n = 2 Ruddlesden–Popper Ti<sub>2</sub>Sr<sub>3</sub>O<sub>7</sub> (0 0 1) / DFT-r2SCAN / VBM depth below vacuum: 4.03 eV
BiGeTe<sub>3</sub> (R-3) / r2SCAN+D4 / G: 13 GPa / E-modulus: 32 GPa
Au<sub>2</sub>O<sub>3</sub> (Fdd2) / DFT-r2SCAN / crystal density: 11.08 g/cm³ / energy above the convex hull of competing phases: -46 meV atom⁻¹ / atomization energy per atom: 3.22 eV per atom [experimental value: density 10.61 g/cm³]
Ba<sub>2</sub>B<sub>10</sub>O<sub>17</sub> (P-1) / DFT-r2SCAN / crystal density: 3.47 g/cm³ / energy above the convex hull of competing phases: -2 meV atom⁻¹ / atomization energy per atom: 6.71 eV per atom
Ga<sub>8</sub>Cu<sub>3</sub>Mg<sub>3</sub> (1 0 0) (Immm) / DFT-r2SCAN / work function: 4.33 eV
IrCoV (P6<sub>3</sub>/mmc) / PBEsol+DMFT at 600 K with a fixed double counting, paramagnetic / paramagnetic DMFT band gap: 0.0 eV / m*/m<sub>band</sub> (DMFT): 1.27 / Sommerfeld coefficient γ per formula unit from DMFT: 6.2 mJ/(mol K²) / max. local √⟨m_z²⟩ (DMFT): 1.84 Bohr magnetons / largest long-lived local moment of the paramagnet along a single axis from dynamical mean-field theory: 0.19 Bohr magnetons
ScTe (P63/mmc) / DFT-r2SCAN / bulk modulus B<sub>0</sub>: 69 GPa
arcanite (K<sub>2</sub>SO<sub>4</sub>) / diffusion Monte Carlo on cohesion (with LDA's fixed nodes) / E<sub>coh</sub> (DMC): 4.27 eV per atom
Ba<sub>2</sub>HOI (Cmme) / diffusion Monte Carlo on cohesion (with LDA's fixed nodes) / E<sub>coh</sub> (DMC): 4.12 eV per atom
C2N2S3 (Pnma) / r2SCAN+rVV10 / enthalpy of formation: 0.44 eV per atom
Mo<sub>3</sub>Si<sub>4</sub> (I4/mmm) / DFT-r2SCAN / crystal density: 6.94 g/cm³ / energy above the convex hull of competing phases: 34 meV atom⁻¹ / atomization energy per atom: 5.49 eV per atom / total density of states (TDOS) at E<sub>F</sub>: 0.24 per eV per atom
W<sub>7</sub>Ti (1 0 0) (P4/mmm) / DFT-r2SCAN / surface energy γ: 3.38 J/m²